Computed values

formula; symmetry; case; method; remark; E_form [eV]
Cs2PdH2; Pnnm; neutral H monovacancy, 30-atom cell, from the pure elements; r²SCAN; -; 1.4
RbInBiH; R3m; neutral Bi-on-In antisite, 32-atom cell, from the pure elements; GGA-PBEsol; doubtful; 0.9
Nb3Ru5B2; P4/mbm; neutral Ru vacancy (4-fold site), 40-atom cell, from the pure elements; GGA-PBEsol; -; 2.9
CsUCuSe3; Cmcm; neutral Cu-on-U antisite, 36-atom cell, from the pure elements; GGA-PBEsol; -; 2.7
Ca2PtNiN; P4/mmm; neutral Ca monovacancy, 30-atom cell, from the pure elements; GGA-PBEsol; -; 4.1
LaYAuSi3; Fmmm; neutral Si-on-Au antisite, 24-atom cell, from the pure elements; vdW-DF; doubtful: it includes the strain energy of another functional's geometry; 1.2
Cs2SbOF5; I4mm; neutral Cs monovacancy, 36-atom cell, from the pure elements; GGA-PBEsol; -; 5.2
Ti3GeN; Cmcm; neutral Ti monovacancy (15-fold site), 30-atom cell, from the pure elements; r²SCAN; -; 3.3